Q: What does r2SCAN give for HfZr<sub>2</sub>Pt<sub>3</sub>Zn<sub>3</sub> (Amm2)?
A: The mean nearest-neighbour (NN) distance of hafnium for a coordination number of 11 is 2.928 Å.